Simulation summary

bare m-WO3(001) surface, ordered monolayer of the thiol C11H24OS (R-SH → RS* + H*, R = 11-hydroxyundecyl, H* on a surface anion), packing density 1.84 molecules/nm², 1 per supercell / BEEF-vdW on rev-vdW-DF2 geometries (remark: not checked against measurements; protons moved, so the layer isn't quite the equation's product) / SAM formation energy per molecule vs the unfunctionalized surface and gas-phase precursor (negative if exothermic): -1.26 eV
bare monoclinic HfO2(-111), ordered monolayer of the alcohol C4H10O (R-OH → RO* + H*, R = butyl, H* on a surface anion), 2.29 molecules per nm², 1 per cell / optB88-vdW on rev-vdW-DF2 geometries (remark: not checked against measurements) / SAM formation energy per molecule vs the unfunctionalized surface and gas-phase precursor (negative if exothermic): -2.07 eV
pristine (101) face of TiO2 in the anatase structure, ordered monolayer of the thiol C4H10S (R-SH → RS* + H*, R = butyl, H* on a surface anion), packing density 2.58 molecules/nm², 1 per supercell / rev-vdW-DF2 (remark: not checked against measurements; protons moved, so the layer isn't quite the equation's product) / SAM formation energy per molecule vs the unfunctionalized surface and gas-phase precursor (negative if exothermic): -1.10 eV / area-normalized reaction energy with respect to the uncoated substrate and the vapor (negative values favorable): -2.9 eV/nm²
bare Cu2O(111), ordered monolayer of the sulfonic acid C4H10O3S (R-SO3H → RSO3* + H*, R = butyl, H* on a surface anion), 3.23 molecules per nm², 1 per cell / optB88-vdW on rev-vdW-DF2 geometries (remark: not checked against measurements; a non-stoichiometric surface may be more stable; includes a rearrangement of the surface) / SAM formation energy per molecule vs the unfunctionalized surface and gas-phase precursor (negative if exothermic): -2.61 eV
(111)-oriented silicon passivated with one hydrogen atom on each topmost atom, ordered monolayer of the alkyne C20H38 (Si-H* + R-C≡CH → Si-CH=CHR*, R = octadecyl), packing density 5.21 molecules/nm², 2 per supercell / BEEF-vdW on rev-vdW-DF2 geometries (remark: not checked against measurements) / SAM formation energy per molecule vs the unfunctionalized surface and gas-phase precursor (negative if exothermic): -1.33 eV
α-cristobalite SiO2(101) with 4.9 Q³ silanols per nm², ordered monolayer of the silanetriol C12H28O3Si (O-H* + R-Si(OH)3 → O-Si(OH)2R* + H2O, R = dodecyl), packing density 4.9 molecules/nm², 2 per supercell / r2SCAN+rVV10 on rev-vdW-DF2 geometries (remark: not checked against measurements; the silanes aren't cross-linked) / SAM formation energy per molecule vs the unfunctionalized surface and gas-phase precursor (negative if exothermic): -1.64 eV
bare wurtzite ZnO(10-10), ordered monolayer of the phosphonic acid C12H27O3P (R-PO(OH)2 → RPO3H* + H*, R = dodecyl, H* on a surface anion), packing density 2.98 molecules/nm², 1 per supercell / BEEF-vdW on rev-vdW-DF2 geometries (remark: not checked against measurements; protons moved, so the layer isn't quite the equation's product) / SAM formation energy per molecule vs the unfunctionalized surface and gas-phase precursor (negative if exothermic): -3.50 eV
clean molybdenum (110) surface, ordered monolayer of the phosphonic acid C4H11O3P (R-PO(OH)2 → RPO3H* + ½ H2, R = butyl), packing density 4.77 molecules/nm², 1 per supercell / BEEF-vdW on rev-vdW-DF2 geometries (remark: not checked against measurements) / SAM formation energy per molecule vs the unfunctionalized surface and gas-phase precursor (negative if exothermic): -2.49 eV / work function of the surface without the monolayer: 4.79 eV
bare Ir(111), ordered monolayer of the thiol C8H18S (R-SH → RS* + ½ H2, R = octyl), 3.93 molecules per nm², 1 per cell / optB88-vdW on rev-vdW-DF2 geometries (remark: not checked against measurements; a thicker slab probably binds a little more strongly) / SAM formation energy per molecule vs the unfunctionalized surface and gas-phase precursor (negative if exothermic): -2.59 eV
bare Ta(110), ordered monolayer of the thiol C4H10S (R-SH → RS* + ½ H2, R = butyl), 4.35 molecules per nm², 1 per cell / rev-vdW-DF2 (remark: not checked against measurements) / SAM formation energy per molecule vs the unfunctionalized surface and gas-phase precursor (negative if exothermic): -3.03 eV / area-normalized reaction energy with respect to the uncoated substrate and the vapor (negative values favorable): -13.2 eV/nm² / work function of the surface without the monolayer: 5.01 eV
clean copper (111) surface, ordered monolayer of the phosphonic acid C12H11O3P (R-PO(OH)2 → RPO3H* + ½ H2, R = biphenyl-4-yl), packing density 5.21 molecules/nm², 2 per supercell / r2SCAN+rVV10 on rev-vdW-DF2 geometries (remark: not checked against measurements) / SAM formation energy per molecule vs the unfunctionalized surface and gas-phase precursor (negative if exothermic): -1.61 eV / work function of the surface without the monolayer: 4.95 eV
bare TiN(100) surface, ordered monolayer of the carboxylic acid C5H10O2 (R-COOH → RCOO* + ½ H2, R = butyl), packing density 3.74 molecules/nm², 1 per supercell / BEEF-vdW on rev-vdW-DF2 geometries (remark: not checked against measurements) / SAM formation energy per molecule vs the unfunctionalized surface and gas-phase precursor (negative if exothermic): -2.32 eV / work function of the surface without the monolayer: 3.15 eV
clean gold (111) surface, ordered monolayer of the thiol C18H38S (R-SH → RS* + ½ H2, R = octadecyl), packing density 3.92 molecules/nm², 2 per supercell / r2SCAN+rVV10 on rev-vdW-DF2 geometries (remark: not checked against measurements; without the metal adatoms that real thiolates bind; without the herringbone reconstruction) / SAM formation energy per molecule vs the unfunctionalized surface and gas-phase precursor (negative if exothermic): -2.15 eV
clean (0001) facet of α-phase Al2O3, ordered monolayer of the carboxylic acid C13H23F3O2 (R-COOH → RCOO* + H*, R = 12,12,12-trifluorododecyl, H* on a surface anion), packing density 3.83 molecules/nm², 3 per supercell / rev-vdW-DF2 (remark: not checked against measurements; includes a rearrangement of the surface; a surface atom has sunk, which raises the work function, and another form may be as low) / SAM formation energy per molecule vs the unfunctionalized surface and gas-phase precursor (negative if exothermic): -3.34 eV / area-normalized reaction energy with respect to the uncoated substrate and the vapor (negative values favorable): -12.8 eV/nm²
clean ruthenium (0001) surface, ordered monolayer of the alcohol C4H10O (R-OH → RO* + ½ H2, R = butyl), packing density 3.97 molecules/nm², 1 per supercell / optB88-vdW on rev-vdW-DF2 geometries (remark: not checked against measurements) / SAM formation energy per molecule vs the unfunctionalized surface and gas-phase precursor (negative if exothermic): -1.19 eV
bare Co(0001), ordered monolayer of the thiol C2H6S (R-SH → RS* + ½ H2, R = ethyl), 5.44 molecules per nm², 2 per cell / r2SCAN+rVV10 on rev-vdW-DF2 geometries (remark: not checked against measurements) / SAM formation energy per molecule vs the unfunctionalized surface and gas-phase precursor (negative if exothermic): -1.77 eV / work function of the surface without the monolayer: 5.11 eV
Ge(100)-(2×1), with one H on each dimer atom, ordered monolayer of the alkene C10H20 (Ge-H* + R-CH=CH2 → Ge-CH2CH2R*, R = octyl), 3.13 molecules per nm², 1 per cell / BEEF-vdW on rev-vdW-DF2 geometries (remark: not checked against measurements) / SAM formation energy per molecule vs the unfunctionalized surface and gas-phase precursor (negative if exothermic): -1.62 eV
clean platinum (111) surface, ordered monolayer of the thiol C8H18S (R-SH → RS* + ½ H2, R = octyl), packing density 3.75 molecules/nm², 1 per supercell / rev-vdW-DF2 (remark: not checked against measurements) / SAM formation energy per molecule vs the unfunctionalized surface and gas-phase precursor (negative if exothermic): -2.22 eV / area-normalized reaction energy with respect to the uncoated substrate and the vapor (negative values favorable): -8.3 eV/nm² / work function of the surface without the monolayer: 5.97 eV
clean tungsten (110) surface, ordered monolayer of the thiol C12H26S (R-SH → RS* + ½ H2, R = dodecyl), packing density 4.72 molecules/nm², 1 per supercell / BEEF-vdW on rev-vdW-DF2 geometries (remark: not checked against measurements) / SAM formation energy per molecule vs the unfunctionalized surface and gas-phase precursor (negative if exothermic): -2.86 eV / work function of the surface without the monolayer: 5.07 eV
OH/NH-terminated β-Si3N4(0001) (6.0 and 6.0 nm⁻², respectively), ordered monolayer of the aminosilane C22H49NSi (O-H* + R-SiMe2(NMe2) → O-SiMe2R* + HNMe2, R = octadecyl), packing density 2 molecules/nm², 1 per supercell / BEEF-vdW on rev-vdW-DF2 geometries (remark: not checked against measurements) / SAM formation energy per molecule vs the unfunctionalized surface and gas-phase precursor (negative if exothermic): -2.04 eV
clean silver (111) surface, ordered monolayer of the carboxylic acid C13H26O2 (R-COOH → RCOO* + ½ H2, R = dodecyl), packing density 5.56 molecules/nm², 2 per supercell / optB88-vdW on rev-vdW-DF2 geometries (remark: not checked against measurements) / SAM formation energy per molecule vs the unfunctionalized surface and gas-phase precursor (negative if exothermic): -1.77 eV